Calculations on the dissociation of adsorbed MoO2Br2 into adsorbed MoO2Br and Br on O-precovered Mo(110) (10.7 O atoms per nm²) (1.12 nm² cell) with harmonic transition-state theory on rev-vdW-DF2 (remark: this method missed its lab check on clean surfaces' barriers; the layer has a lower arrangement that the search missed; the barrier may be too high, as the path starts above the reactants' lowest state; the layer rearranges into a higher form than its reference, and a lower one may exist) yield a log10(reaction probability per collision from the gas) at 300 °C, site blocking by the layer ignored of 0.0.
With harmonic transition-state theory on RPBE//rev-vdW-DF2, we obtain for the reaction HCOOH* → HCO* + OH* on Ru(0001) precovered with 1.9 (EtCp) per nm² (1.59 nm² cell) (remark: any barrier to entering the layer is left out) a log10(reaction probability per collision from the gas) at 300 °C, site blocking by the layer ignored of -10.2.
Calculations on the reaction Rh(C2H4)2(Cp)* → Rh(cyclo[CCHCHCHCH])(C2H4)2* + H* on Rh(111) precovered with 5.1 H per nm² (1.57 nm² cell) with harmonic transition-state theory on optB88-vdW//rev-vdW-DF2 (remark: the same calculation in rev-vdW-DF2 missed its lab check on clean surfaces' barriers; any barrier to entering the layer is left out; may be too fast, as any rise to the separated fragments isn't counted) yield a log10(reaction probability per collision from the gas) at 300 °C, site blocking by the layer ignored of 0.0.
Calculations on the elementary reaction HCN* → CH* + N* on Si-terminated MoSi2(112) (tetragonal phase) at a preadsorbed Si coverage of 16.9 nm⁻² (1.24 nm² cell) with harmonic transition-state theory on optB88-vdW//rev-vdW-DF2 (remark: the same calculation in rev-vdW-DF2 missed its lab check on clean surfaces' barriers; the layer has a lower arrangement that the search missed; the barrier may be too high, as the path starts above the reactants' lowest state; the surface itself rearranges; counts from the reactant's rearranged layer; the top may be too high, as its layer is in a higher form than the reactant's) yield a log10 of the reaction probability per gas-surface collision at 300 °C of 0.0.